First-principles data

NaSbTe2 (R-3m) (temperature: 300, doping: 21) was studied in DFT (r2SCAN), where its complexity factor Nv*K* for n-type doping of 10²¹ carriers/cm³ at 300 K equals 1.3, its ratio of the maximum n-type power factor along the best axis to the worst-axis power factor at the same carrier concentration and 300 K equals 1.0, its Fermi surface complexity factor at a hole concentration of 10²¹ cm⁻³ and 300 K equals 10.8 and its p-type power factor anisotropy at 300 K (best-axis peak over worst-axis value at the same doping) equals 2.9.